Simulation summary

LAK with a full core hole on r²SCAN geometries run on a-InGaZnO4 (low density, 4.75 g/cc), O atom (neighbours Ga at 1.89 Å (which has 4 O), Ga at 1.90 Å (4 O), In at 2.15 Å (5 O)), quenched structure 2, no defects, broadening of 1 eV, energy axis shifted so the ZnO peak matches experiment (remark: such values missed their lab check; a learned potential made the glass) finished: onset of the O K-edge absorption (where the cross-section reaches 0.25 Mb) = 531.94 eV, centroid of the O K-edge absorption (over 528 to 548 eV) = 538.41 eV, peak energy of the O K-edge absorption (1st of 3 peaks) = 533.3 eV, peak energy of the O K-edge absorption (2nd of 3 peaks) = 535.7 eV, peak energy of the O K-edge absorption (3rd of 3 peaks) = 538.5 eV
HISS run on oxygen vacancy complexed with NH in the vicinity of the SiO2/InGaZnO4 interface (both amorphous, model 2), at a depth of 0.5 Å in amorphous InGaZnO4 from interface 1 (remark: one site in one model; includes a wider rearrangement of the stack; a lower structure may be missing; the passivant doesn't stay bonded at the defect; not checked against measurements) finished: binding energy (positive if bound) relative to a free NH radical (charge +2 before and after) = 1.11 eV
PBEsol on r²SCAN geometries run on amorphous Ti37Al27C36 with one added Pd atom, geometry-optimized from the largest cavities, site average (remark: not checked against measurements; a learned potential made the glass) finished: solution energy (against bulk Pd) = -1.16 eV
r²SCAN ΔSCF on r²SCAN+rVV10 geometries run on α-cristobalite SiO2(101) with 4.9 single silanols per nm², N atom (in C6H15HfN2; bonded to 2 C and Hf; accepting an H bond from O) of the adsorbed product of the step O-Hf(NEtMe)3* → O-Hf(NEtMe)(NMeCHMe)* + HNEtMe (earlier: Hf(NEtMe)4 binds at O-H and loses NEtMe as HNEtMe), coverage 0.61 per nm² (remark: not checked against measurements; the product may have lower forms) finished: core-level N 1s binding-energy shift (relative to N bonded to 2 C and Hf in gaseous Hf(NEtMe)4) = 0.39 eV, initial-state part of the N 1s shift (relative to N bonded to 2 C and Hf in gaseous Hf(NEtMe)4) = 0.81 eV, final-state (screening) part of the N 1s shift (relative to N bonded to 2 C and Hf in gaseous Hf(NEtMe)4) = -0.42 eV
PBEsol+SOC + Landauer transport run on the Σ11 (332)[1-10] symmetric tilt grain boundary in fcc Ir (remark: the same calculation in r2SCAN missed its lab check) finished: specific resistance = 0.524 fΩ m², mean electron reflection probability = 49.2 %, Landauer conductance per area = 0.9376 ×10¹⁵ S/m²
r²SCAN+rVV10//rev-vdW-DF2 run on the reaction TaCl4* → TaCl3* + Cl* on Al-terminated Al3Ta(110) (remark: the same calculation in rev-vdW-DF2 missed its lab check; the program warned about an electronic state) finished: activation barrier from the adsorbed reactant = 0.66 eV
r²SCAN+rVV10 run on polar orthorhombic (Pca21) HfO2 with V on 12.5% of the cation sites and N on 6.25% of the anion sites, stress-free, one quasi-random Hf28V4O60N4 cell, uniform polarization reversal through the tetragonal structure (remark: not checked against measurements; the tetragonal structure is distorted) finished: switching barrier = 83.4 meV per formula unit, energy of the reversed state relative to the start, with the dopants left in place = 35.0 meV per formula unit, spontaneous polarization (half the charge switched along c) = 39.2 μC/cm²
RPBE-D3//r²SCAN+rVV10 run on hexafluoroacetylacetone (enol) adsorbed on bare rutile TiO2(110), undissociated, 0.87 molecules/nm² (remark: not checked against measurements; depends on the slab's thickness; at best metastable, as a reacted form is lower in r2SCAN+rVV10) finished: adsorption energy (negative if bound) = -0.82 eV
r²SCAN+rVV10 run on Gd-doped monoclinic HfO2 (P21/c) with Gd on 6.25% of cation sites and charge-compensating vacancies on 1.56% of O sites, epitaxially strained to the (111) plane of the polar phase at -2% biaxial strain, in its own lowest-energy orientation, single Hf30Gd2O63 SQS (remark: not checked against measurements; the monoclinic phase is strongly distorted) finished: shortest edge of the pseudocubic cell = 5.068 Å, middle edge of the pseudocubic cell = 5.138 Å, longest edge of the pseudocubic cell = 5.313 Å
HSE06 on r²SCAN geometries run on amorphous In-Ga-Zn oxide (In:Ga:Zn = 2:1:2), O atom (bonded to 3 In and 1 Zn at 2.01 to 2.20 Å), defect-free, quenched sample 3 (remark: such values missed their lab check; a learned potential made the glass; the sign means little, as η is near 1) finished: quadrupole coupling C_Q of ¹⁷O = -1.46 MHz
r²SCAN run on Pd adatom on the Pd/Si-terminated (11-21) surface of Fe2P-type Pd2Si, surface atoms displaced to the lowest-energy structure found in the as-cut cell (remark: not checked against measurements; the crystal distorts easily, so it may depend on the cell; the path runs obliquely to this direction) finished: magnitude of the saddle's imaginary frequency (along [11-2]) = 0.8 THz
harmonic transition-state theory on RPBE//rev-vdW-DF2 run on dissociation of adsorbed RhO into adsorbed Rh and O on Rh(211) finished: log10 of the forward rate constant in s⁻¹ (200 °C) = 6.3, log10 of the forward rate constant in s⁻¹ (300 °C) = 7.5, log10 of the forward rate constant in s⁻¹ (400 °C) = 8.3, log10 of the backward rate constant in s⁻¹ (300 °C, per site at unit coverages) = 7.9
ωB97M-V/SMD//B3LYP-D4 run on first intermediate in the aqueous cleavage of the Zr-O bond of Zr(OH)3-OZr(OH)3 (a cluster model of ZrO2) by HF2⁻ with NH4⁺, 3 further explicit waters, etchant at 1 mol/L, its parts already together, a path on which the metal first binds the new group; at this point: with the bond whole and a new group other than water on the metal finished: Zr-O Wiberg bond order (bond to the leaving group) = 0.87, intrinsic atomic orbital charge on the central Zr = 1.74 e, intrinsic atomic orbital charge on the leaving O = -0.83 e, Zr-F Wiberg bond order (new bond) = 0.56
RPBE on rescaled rev-vdW-DF2 geometries run on Pt_Co in CoSi(100) (Co/Si-terminated, site depth 3.0 Å) (remark: the same calculation in rev-vdW-DF2 missed its lab check on pure metals; the clean slab may be magnetic) finished: substitution energy (Pt taken from solid Pt, Co returned to ferromagnetic solid Co) = 0.40 eV
PBEsol on rescaled r²SCAN geometries run on elemental ruthenium [P63/mmc], free-standing (0001) nanofilm (thickness 2.35 nm), d = 11 ML, current parallel to [1-100], T = 300 K (remark: not checked against measurements) finished: ballistic conductance per width = 45.2 G₀/nm, ballistic conductance per cross-sectional area = 1.50 ×10¹⁵ S/m², ratio to the bulk's ballistic conductance per area = 1.06, ratio to the bulk's conductivity (at the same constant relaxation time) = 0.931
PBEsol on HSE06 geometries run on m-hafnium(IV) oxide, S-on-O substitution (S_O), charge +1, spin 1/2, on the O site with 3 Hf at a mean 2.08 Å, about C1 symmetry, nucleus: O with 3 Hf at 2.07 to 2.14 Å, 2.58 Å from the atom with the most spin (remark: this charge is never the stable one) finished: isotropic ¹⁷O hyperfine coupling a = -4.36 MHz, axial ¹⁷O hyperfine coupling b (A∥ = a + 2b) = -5.30 MHz, quadrupole coupling eQVzz/h of ¹⁷O = -1.11 MHz, net spin on the atom (in its Voronoi cell) = 0.034 electrons
r²SCAN-D4//ωB97X-D3(BJ) run on gas-phase ion-pair formation e⁻ + AsH2(OMe) → AsH(OMe)⁺ + H⁻ + e⁻ (remark: not checked against measurements) finished: thermochemical threshold energy at 0 K = 10.24 eV
RPBE//rev-vdW-DF2 run on the reaction Ti(NH)F2* → Ti(NH)F* + F* on N/Ti-terminated TiN(100) (remark: this method puts whole depositions too far uphill) finished: reaction energy (each species adsorbed separately) = 0.94 eV
r²SCAN run on PtAl2 [Fm-3m], fluorite-type structure, in tension along [111], other stresses relaxed finished: transverse strain (perpendicular to the load and to [1-10], at 15% tensile strain) = -5.2 %
DD-r²SCAN run on wurtzite ZnO [P63mc], K on Zn's site, net spin 1 μB at charge 0 and 0 μB at charge -1 (remark: from an extrapolated curve; such values missed their lab check) finished: relaxation energy (charge 0, from the geometry of charge -1) = 0.77 eV, Huang Rhys factor (charge 0, from the geometry of charge -1) = 28
RPBE run on Rh2Si [Pnma], V_RhV_Si (remark: not checked against measurements) finished: binding energy (positive if they attract) (Si vacancy and Rh vacancy) = 0.15 eV
RPBE on r²SCAN+rVV10 geometries run on single Pd adatom on free-standing monolayer h-BN with an H-terminated six-atom ring vacancy (6 rim atoms, one H each) (remark: not checked against measurements; leaving the opening costs more) finished: barrier to pass through the sheet from where it lands = 0.03 eV
PBE0-D3(BJ) run on gas-phase reaction BH2(NH2) → BH + NH3 (remark: not checked against measurements; the saddle lies below the separated products) finished: activation enthalpy at 298 K (one step) = 449.0 kJ/mol, activation entropy at 298 K and 1 bar (one step) = 12 J/(mol K)
r²SCAN+rVV10 run on Si36O75H6 model of amorphous SiO2 with a 1:6 OH-to-Si ratio, one Ar atom, lowest-energy interstitial site of one cell, centre 3.49 Å from the nearest pristine host atom, shortest contact with the host Ar···O 3.49 Å, static configuration (remark: the glass is a bond-switching model) finished: Bader charge of Ar = 0.00 e, largest displacement of an atom of the glass = 0.00 Å, strain energy of the glass = 0.00 eV
DD-PBE0 on r²SCAN geometries run on amorphous CaMgSi2O6 with one added Ni atom, E_F = E_g/2 above the VBM (remark: not checked against measurements; a learned potential made the glass) finished: most stable charge state = 2 e
optB88-vdW//rev-vdW-DF2 run on reaction SiCH3* → CH3* + Si* on Si-terminated tetragonal WSi2(112) (remark: not checked against measurements) finished: reaction energy (each species adsorbed separately) = -0.36 eV
transition-state theory on PBEsol run on isolated Ir adatom on W(211) (remark: the same calculation in r2SCAN+rVV10 missed its lab check on barriers; the search for paths was incomplete; a saddle lies slightly off the traced path; the prefactor is assumed, and may be tenfold off) finished: rate per path of exchange with a surface atom (25 °C) = 1e-18 s⁻¹, rate per path of exchange with a surface atom (100 °C) = 1.2e-12 s⁻¹, rate per path of exchange with a surface atom (250 °C) = 9.8e-06 s⁻¹, rate per path of exchange with a surface atom (400 °C) = 0.067 s⁻¹
PBE0-D3(BJ)//ωB97X-D3(BJ) run on the gas-phase dissociation Al(Me-amd) → Al + Me-amd, Me-amd: N,N'-dimethylacetamidinato (remark: not checked against measurements) finished: bond dissociation energy at 0 K = 4.23 eV
r²SCAN ΔSCF on r²SCAN+rVV10 geometries run on (0001)-oriented β-Si3N4 with surface concentrations of 6.0 × 10¹⁴ NH2/cm² and 6.0 × 10¹⁴ NH/cm², Cl atom (bonded to Nb; accepting 2 H bonds from N; one of 5 alike) of intact adsorbed NbCl5, adsorption density 0.67 nm⁻² (remark: not checked against measurements; less sure, as electrons probably drifted into a level that the hole pulls down) finished: core-level Cl 2p3/2 binding-energy shift (relative to Cl bonded to Nb in gaseous NbCl5, 2.32 Å from its heavy neighbour) = -2.36 eV, final-state (screening) part of the Cl 2p3/2 shift (relative to Cl bonded to Nb in gaseous NbCl5, 2.32 Å from its heavy neighbour) = -1.06 eV
HSE run on tetragonal (P42/nmc) ZrO2 with Co on 6.25% of the cation sites and compensating vacancies on 3.12% of the O sites, stress-free, one quasi-random Zr30Co2O62 cell (remark: not checked against measurements) finished: calculated band gap (counting any defect levels) = 4.68 eV
r²SCAN run on IrSi [Pnma], interstitial Ir (remark: not checked against measurements; the perfect crystal would probably distort at 0 K; the crystal distorts easily, so it may depend on the cell) finished: migration volume (along b) = -1.6 Å³, Vineyard attempt frequency (along b) = 5.3 THz, magnitude of the saddle's imaginary frequency (along b) = 1.4 THz
B2GP-PLYP-D3(BJ)//ωB97X-D3(BJ) run on dissociative electron capture by gaseous AlOF to give AlO + F⁻ (remark: not checked against measurements) finished: thermochemical threshold energy at 0 K = 2.72 eV